DFT results

[r2SCAN+rVV10] Cs₂BaO₂ (cesium barium oxide) (R3̄m): magnetization M = 0.0 μ_B/atom
[r2SCAN+rVV10] Na5Al32Ge4 (P-4m2): magnetization M = 0.0 μ_B/atom
[r2SCAN+U] NaGdZn₆Ni₁₂O₃₂ (P1) (remark: the magnetic order is undecided): magnetization M = 0.1 μ_B/atom
[r2SCAN] RbBa₃Hf₃O₈ClF₂ (P4/nmm): magnetization M = 0.0 μ_B/atom
[r2SCAN] CaGe38TcTe8Se32 (P1) (remark: the magnetic order is undecided): magnetization M = 0.0 μ_B/atom
[r2SCAN] Hf₂Po (C2/m): magnetization M = 0.0 μ_B/atom
[LDA] TiPt5Si (P4/mmm): magnetization M = 0.0 μ_B/atom
[HSE06] LaAc₃O₆ (lanthanum actinium oxide) (P3̄m1): magnetization M = 0.0 μ_B/atom
[revTPSS] epsilon-TaN (P6̄2m): magnetization M = 0.0 μ_B/atom
[HSE06] Be₂Si₃CN₄ (P2₁): magnetization M = 0.0 μ_B/atom
[r2SCAN] BaPt2Sn (P63/mmc): magnetization M = 0.0 μ_B/atom
[r2SCAN] BaHfP2 (P4/nmm): magnetization M = 0.0 μ_B/atom
[r2SCAN+rVV10] ordered Rb₀.₅Na₀.₅AlSe₂ (C2): magnetization M = 0.0 μ_B/atom
[r2SCAN] MnOs2 (P2/m): magnetization M = 0.0 μ_B/atom
[r2SCAN] Mn₅GeSi₂ (Cmcm): magnetization M = 1.8 μ_B/atom
[r2SCAN] Tl₃Ga₉O₂S₁₃ (P6̄): magnetization M = 0.0 μ_B/atom
[r2SCAN+rVV10] Pb₂TeO₅ (C2/c): magnetization M = 0.0 μ_B/atom
[r2SCAN+rVV10] RbBaPdTaO₆ (F4̄3m): magnetization M = 0.0 μ_B/atom
[r2SCAN+rVV10] Mg₄Cd₄O(O₂)F₁₂ (R3m): magnetization M = 0.0 μ_B/atom
[r2SCAN] Ba₂SrAl₂As₂P₂ (C2/c): magnetization M = 0.0 μ_B/atom
[PBEsol] LiZrNbN₃ (lithium zirconium niobium nitride) (Cmcm): magnetization M = 0.0 μ_B/atom
[r2SCAN+rVV10] BaO₆ (barium oxide) (Ccce): magnetization M = 0.0 μ_B/atom
[r2SCAN] Sc3Zr6C8 (P-3m1): magnetization M = 0.0 μ_B/atom
[r2SCAN] MoPd25Sn6 (Pm-3m): magnetization M = 0.0 μ_B/atom
[r2SCAN] Ca₉(O₂)(OH)₁₆ (C2/m): magnetization M = 0.0 μ_B/atom
[r2SCAN] Li₁₈Be₈O₁₇ (lithium beryllium oxide) (C2): magnetization M = 0.0 μ_B/atom
[HSE06] Rb₄SrO₂(O₂) (Cccm): magnetization M = 0.0 μ_B/atom
[PBEsol] K₂BiPaO₆ (potassium bismuth protactinium oxide) (Fm3̄m): magnetization M = 0.0 μ_B/atom
[r2SCAN+rVV10] Li3Al3Sb4 (P-42m): magnetization M = 0.0 μ_B/atom
[HSE06+D3] CuHgTeI (Pmma): magnetization M = 0.0 μ_B/atom
[r2SCAN+rVV10] RbIn₉As₈Te₂ (I4̄m2): magnetization M = 0.0 μ_B/atom
[r2SCAN] Rb₂C₂O₄ (Pbam): magnetization M = 0.0 μ_B/atom